| compound | space group | case | functional | result | expt. |
|---|---|---|---|---|---|
| YHfIr2Al | I-4m2 | - | r2SCAN | ρ 11.45 g/cc; mean NN distance 2.722 angstrom; unit-cell parameter a 4.109 angstrom; c-axis lattice parameter 11.66 angstrom; average distance from the Hf site to its 8 nearest neighbors 2.759 angstrom | - |
| PtPbF6 | R-3 | - | r2SCAN | ρ 6.805 g/cc; mean NN distance 2.010 angstrom; c-axis lattice parameter 15.40 angstrom; average distance from the Pt site to its 6 nearest neighbors 1.944 angstrom | PtPbF6 (BaGeF6 type, R-3m): density 7.98 g/cm³ (powder) |
| LiTaIrAl | F-43m | +1.5% biaxial strain in the (001) plane | r2SCAN | ρ 11.57 g/cc; mean NN distance 2.667 angstrom; minimum first-shell coordination distance d_min of Al 2.667 angstrom; distance from aluminum to the furthest atom in its first coordination sphere 2.667 angstrom; lattice strain Δd/d_0 of the (001) planes -1.464 % | - |
| In5NSb4 | I-4 | - | r2SCAN | ρ 5.956 g/cc; mean NN distance 2.510 angstrom; unit-cell parameter a 9.801 angstrom; c-axis lattice parameter 6.241 angstrom; average distance from the N site to its 4 nearest neighbors 2.209 angstrom | - |
| NbZr2C | Cmcm | - | r2SCAN | ρ 7.121 g/cc; mean NN distance 2.359 angstrom; unit-cell parameter a 3.161 angstrom; b lattice parameter 11.00 angstrom; c-axis lattice parameter 7.712 angstrom; average distance from the Zr site to its 5 nearest neighbors 2.692 angstrom | - |
| MgSc2O4 | Cmcm | - | r2SCAN | ρ 3.878 g/cc; mean NN distance 2.072 angstrom; unit-cell parameter a 3.003 angstrom; b lattice parameter 9.992 angstrom; c-axis lattice parameter 10.17 angstrom; average distance from the Sc site to its 6 nearest neighbors 2.115 angstrom | - |
| FeAl3 | P42/mnm | - | r2SCAN | ρ 3.725 g/cc; mean NN distance 2.351 angstrom; unit-cell parameter a 6.239 angstrom; c-axis lattice parameter 6.266 angstrom; mean distance between the Al site and its first-shell neighbors 2.398 angstrom | FeAl3 (C2/m): density 3.896 g/cm³ |
| zinc-blende CdSe | F-43m | - | r2SCAN | ρ 5.508 g/cc; mean NN distance 2.656 angstrom; unit-cell parameter a 6.134 angstrom; mean bond length at the Se site for 4-fold coordination 2.656 angstrom | density 5.66 g/cm³ (zinc blende), a = 6.05 Å (sphalerite, 298 K) |